DFT results

HSE06+D3(BJ) predicts that a Sb-for-Se substitution (Sb_Se) in H2VSeO5 (P-1) (1 in 4) has a theoretical energy separation between the highest filled and lowest empty states of 1.440 eV, a M_tot per cell of 3 μ_B and a highest spin magnetic moment among all atomic sites of 1.064 μ_B. DFT-PBEsol predicts that a W-for-Si substitution (WSi) (site 2 of 3) in orthorhombic BaSi2 (1 in 16) has a theoretical energy separation between the highest filled and lowest empty states of 0.000 eV. DFT (LDA) predicts that neutral interstitial Hg (Hg_i) in Cd4Hg2S3Se3 (Pmm2) (24-atom cell) has a theoretical energy separation between the highest filled and lowest empty states of 0.000 eV. r2SCAN-L predicts that a neutral Ga vacancy (site 3 of 6) in Ga6P2AsSb3 (P1) (24-atom cell) has a theoretical energy separation between the highest filled and lowest empty states of 0.000 eV. DFT-HSE06 gives a Sb-for-S substitution (SbS) (5-fold site) in BaLaAgS3 (Cmcm) (1 in 18) a theoretical energy separation between the highest filled and lowest empty states of 0.000 eV, a M_tot per cell of 1 μ_B and a highest spin magnetic moment among all atomic sites of 0.339 μ_B. LAK gives Sb substituting for In in TlSe-type InGaTe2 (I4/mcm) (1 in 8) a theoretical energy separation between the highest filled and lowest empty states of 0.000 eV. rVV10 gives an As-for-Sb substitution (AsSb) (site 3 of 4) in HgGa4Sb4Te (R3m) (1 in 16) a theoretical energy separation between the highest filled and lowest empty states of 0.000 eV. HSE12s predicts that a Ge-for-Sn substitution (GeSn) in SnHgS2 (P-3m1) (1 in 9) has a theoretical energy separation between the highest filled and lowest empty states of 0.159 eV. DD-RSH-CAM predicts that a Pd-for-Al substitution (PdAl) in CaTi2O4-type MgAl2O4 (1 in 12) has a theoretical energy separation between the highest filled and lowest empty states of 4.868 eV, a M_tot per cell of 1 μ_B and a highest spin magnetic moment among all atomic sites of 0.684 μ_B. OFR2 gives Se substituting for Ag in delafossite AgInO2 (R-3m) (1 in 16) a theoretical energy separation between the highest filled and lowest empty states of 0.000 eV. DFT-PBEsol gives a Cd-for-Al substitution (CdAl) in Ta3Al2C (P4132) (12.5% Cd) a theoretical energy separation between the highest filled and lowest empty states of 0.000 eV. optB86b-vdW gives a W-for-Si substitution (WSi) (site 4 of 8) in 24R-SiC (12.5% W) a theoretical energy separation between the highest filled and lowest empty states of 0.000 eV. DFT-HSE06 predicts that Ru substituting for Ni in BaNiO3 (P63mc) (1 in 6) has a theoretical energy separation between the highest filled and lowest empty states of 1.165 eV, a M_tot per cell of 2 μ_B and a highest spin magnetic moment among all atomic sites of 1.643 μ_B. DFT-HSE06 gives Pb substituting for Al in ZnCrAlS4 (Imma) (1 in 4) (remark: doubtful: the moment doesn't fit the electron count, so bands are partly filled on this k-mesh) a theoretical energy separation between the highest filled and lowest empty states of 0.000 eV, a M_tot per cell of 11.5 μ_B and a highest spin magnetic moment among all atomic sites of 2.931 μ_B. r2SCAN+rVV10 predicts that a Si-for-P substitution (SiP) in FePS (P21/c) (25% Si) has a theoretical energy separation between the highest filled and lowest empty states of 0.000 eV. DFT-r2SCAN predicts that a Se-for-P substitution (SeP) (site 1 of 3) in Ga6NP3As2 (P1) (1 in 6) has a theoretical energy separation between the highest filled and lowest empty states of 0.000 eV. rVV10 gives a neutral vacant Ga site (VGa) (site 2 of 3) in ordered In0.25Ga0.75Te0.75S0.25 (P3m1) (32-atom cell) a theoretical energy separation between the highest filled and lowest empty states of 0.000 eV and a theoretical max. energy gap near E_F of 0.205 eV. r2SCAN+D4 gives neutral interstitial Tl (Tl_i) in RbTlC2O6 (R-3) (30-atom cell) a theoretical energy separation between the highest filled and lowest empty states of 0.355 eV. B3PW91 predicts that a neutral Ba interstitial in BaRuSbO6 (P312) (27-atom cell) has a theoretical energy separation between the highest filled and lowest empty states of 1.644 eV, a M_tot per cell of 7 μ_B and a highest spin magnetic moment among all atomic sites of 2.054 μ_B. N12 gives a Pb-for-In substitution (PbIn) in InAl5As3Sb3 (P3m1) (1 in 4) (remark: doubtful: the moment doesn't fit the electron count, so bands are partly filled on this k-mesh) a theoretical energy separation between the highest filled and lowest empty states of 0.000 eV. N12 predicts that a Se-for-As substitution (SeAs) (site 4 of 7) in ordered InP0.125As0.875 (Cm) (1 in 21) has a theoretical energy separation between the highest filled and lowest empty states of 0.000 eV. DD-RSH-CAM predicts that Nb substituting for Mg in MgGeAs2 (I-42d) (1 in 10) has a theoretical energy separation between the highest filled and lowest empty states of 0.535 eV, a M_tot per cell of 1 μ_B and a highest spin magnetic moment among all atomic sites of 0.661 μ_B. DFT (LDA) predicts that a neutral In vacancy (site 1 of 4) in In4Ga2As5Sb (P1) (24-atom cell) has a theoretical energy separation between the highest filled and lowest empty states of 0.000 eV. DFT-PBEsol predicts that a sheet of Zr2TiPdTe8 has a theoretical energy separation between the highest filled and lowest empty states of 0.000 eV.